Calculated properties

| compound | system | functional | remark | bond dissociation energy (BDE) at 0 K [eV] |
|---|---|---|---|---|
| cleavage of the OsO₂F₂–O bond in gas-phase OsO₃F₂ | - | r²SCAN-D4//ωB97X-D3(BJ) | not checked against measurements | 4.14 |
| cleavage of the ZrCl–H bond in gas-phase ZrHCl | - | B2GP-PLYP-D3(BJ)//ωB97X-D3(BJ) | not checked against measurements; a ground state's spin is unsure | 3.08 |
| gas-phase dissociation SiF4(NMe3) → SiF3(NMe3) + F | - | PBE0-D3(BJ)//ωB97X-D3(BJ) | not checked against measurements | 6.48 |
| the gas-phase dissociation InMe(NiPr2) → InMe + NiPr2 | - | B2GP-PLYP-D3(BJ)//ωB97X-D3(BJ) | not checked against measurements | 1.08 |
| gas-phase dissociation Ge(iPr)Cl3 → Ge(iPr)Cl2 + Cl | - | PBE0-D3(BJ)//ωB97X-D3(BJ) | not checked against measurements | 3.95 |
| gas-phase dissociation ZrF(NMe2)2 → ZrF(NMe2) + NMe2 | - | PBE0-D3(BJ)//ωB97X-D3(BJ) | not checked against measurements; a ground state's spin is unsure | 3.94 |
| SnCl + OH dissociation channel of the isolated SnCl(OH) molecule | - | ωB97M-V//ωB97X-D3(BJ) | not checked against measurements | 3.98 |
| the gas-phase dissociation AlMe(SiMe3) → Al(SiMe3) + CH3 | - | PBE0-D3(BJ)//ωB97X-D3(BJ) | not checked against measurements | 2.32 |
| cleavage of the CHF₂–Cl bond in gas-phase CHF₂Cl | - | CCSD(T)//ωB97X-D3(BJ) | not checked against measurements | 3.64 |
| gas-phase dissociation SiMe3(NCO) → SiMe2(NCO) + CH3 | - | CCSD(T)//ωB97X-D3(BJ) | not checked against measurements | 3.99 |
| gas-phase dissociation SeH(OiPr) → Se(OiPr) + H | - | CCSD(T)//ωB97X-D3(BJ) | not checked against measurements | 2.94 |
| gas-phase dissociation Al(acac)3 → Al(acac)2 + acac | acac: acetylacetonato | B2GP-PLYP-D3(BJ)//ωB97X-D3(BJ) | not checked against measurements | 4.71 |
| the gas-phase dissociation SbHCl → SbH + Cl | - | CCSD(T)//ωB97X-D3(BJ) | not checked against measurements | 3.05 |
| gas-phase dissociation BMe2 → BMe + CH3 | - | PBE0-D3(BJ)//ωB97X-D3(BJ) | not checked against measurements | 3.45 |
| gas-phase dissociation nPrCHO → CH3CH2CH2CO + H | parent molecule: butanal | PBE0-D3(BJ)//ωB97X-D3(BJ) | not checked against measurements | 3.64 |
| HfF₂ + NH₂ dissociation channel of the isolated HfF₂(NH₂) molecule | - | r²SCAN-D4//ωB97X-D3(BJ) | not checked against measurements; the spin-orbit correction may lower a closed shell slightly too much | 4.55 |
| gas-phase dissociation PH2(NEt2) → PH2 + NEt2 | - | ωB97M-V//ωB97X-D3(BJ) | not checked against measurements | 2.77 |
| cleavage of the CuCl–Cl bond in gas-phase CuCl₂ | - | B2GP-PLYP-D3(BJ)//ωB97X-D3(BJ) | not checked against measurements; the double hybrid and the other functionals disagree | 1.84 |
| cleavage of the CFClI–F bond in gas-phase CF₂ClI | - | PBE0-D3(BJ)//ωB97X-D3(BJ) | not checked against measurements | 4.65 |
| cleavage of the SnClI–Cl bond in gas-phase SnCl₂I | - | r²SCAN-D4//ωB97X-D3(BJ) | not checked against measurements | 2.16 |
| gas-phase dissociation dmamp → CH2NMe2 + Me2CO | parent molecule: 1-dimethylamino-2-methyl-2-propoxyl radical | r²SCAN-D4//ωB97X-D3(BJ) | not checked against measurements | -0.11 |
| gas-phase dissociation imidazole → C3H3N2 (SMILES C1=CN=C[N]1) + H | - | CCSD(T)//ωB97X-D3(BJ) | not checked against measurements | 4.07 |
| cleavage of the SbF₄–F bond in gas-phase SbF₅ | - | B2GP-PLYP-D3(BJ)//ωB97X-D3(BJ) | not checked against measurements | 4.22 |
| cleavage of the TaHF₃–F bond in gas-phase TaHF₄ | - | CCSD(T)//ωB97X-D3(BJ) | not checked against measurements | 6.08 |
| gas-phase dissociation tmeda → CH3NCH2CH2N(CH3)2 + CH3 | parent molecule: tetramethylethylenediamine | r²SCAN-D4//ωB97X-D3(BJ) | not checked against measurements | 2.85 |
| the gas-phase dissociation Ir(O2CH) → Ir + O2CH | - | CCSD(T)//ωB97X-D3(BJ) | not checked against measurements; a ground state's spin is unsure | 3.30 |
| gas-phase dissociation RuMe3 → RuMe2 + CH3 | - | CCSD(T)//ωB97X-D3(BJ) | not checked against measurements | 2.49 |
| gas-phase dissociation Mo(NtBu)2F2 → Mo(NtBu)2F + F | - | B2GP-PLYP-D3(BJ)//ωB97X-D3(BJ) | not checked against measurements | 5.69 |
| FeCl₂ + CO dissociation channel of the isolated FeCl₂(CO) molecule | - | ωB97M-V//ωB97X-D3(BJ) | not checked against measurements | 0.48 |
| cleavage of the AlO–O bond in gas-phase AlO₂ | - | r²SCAN-D4//ωB97X-D3(BJ) | not checked against measurements | 4.03 |
| the gas-phase dissociation GaCl2(PH3) → GaCl(PH3) + Cl | - | B2GP-PLYP-D3(BJ)//ωB97X-D3(BJ) | not checked against measurements | 2.33 |
| the gas-phase dissociation AlCl3(SMe2) → AlCl3 + Me2S | - | B2GP-PLYP-D3(BJ)//ωB97X-D3(BJ) | not checked against measurements | 1.31 |